an O vacancy with added Cl near the interface of SiO2 on Si3N4, 0.2 Å into the amorphous Si3N4 from interface 1 by TASK (remark: one site in one model; the defect moves or rebonds away from this site; the same calculation in HSE06 missed its lab check) -> transition level above valence band of amorphous Si3N4 (+1/-1) 1.42 eV